First-principles data

Crystal	Space group	Case	Method	Result
TiWB (titanium tungsten boride)	C2/m	-	r2SCAN	bulk modulus 260 GPa
Ca3As4 (calcium arsenide)	Fdd2	-	r²SCAN+rVV10	bulk modulus 49 GPa
calcite-type FeBO3	R-3c	-	r²SCAN+U	formation energy -2.19 eV/atom
TaTeCl9	C2/c	-	r²SCAN+rVV10	density 3.39 g/cm³; energy above competing phases -1 meV/atom; cohesive energy 3.33 eV/atom
Ag2HgSiTe3S	Cm	-	DD-r²SCANH with spin-orbit coupling	excess of the least direct gap over the band gap by DD-r2SCANH 0.00 eV
BiMg32Nb15O72 (bismuth magnesium niobium oxide)	P3	-	HSE06	calculated band gap with spin-orbit coupling 4.23 eV
Sc2MoO6	P321	(01-11) surface	r2SCAN	surface energy 0.98 J/m2
Tl2ZrTe3 (thallium zirconium telluride)	P2_1/m	-	r2SCAN	density 7.13 g/cm³; energy above competing phases -10 meV/atom; cohesive energy 3.51 eV/atom